Within DFT (r2SCAN), orthorhombic Ni2Nb2Si3 (Cmcm, no. 63) is found to have a first-step copper uptake by weight of starting material of 65.6 %.
tetragonal TiAlN2 (P4/mmm, no. 123) was studied in DFT (r2SCAN), where its first-step copper uptake by weight of starting material equals 130.4 %.